Computed values

- Pd4Cu3Sn2 (space group #12), +2% biaxial strain parallel to (100), zero out-of-plane strain: r2SCAN+D3(BJ)-ATM calculated bandgap 0.00 eV
- RbIn2TiCl6 (space group #146), -0.75% equibiaxial strain in (0001): AM05 magnetization M 0.10 μ_B/atom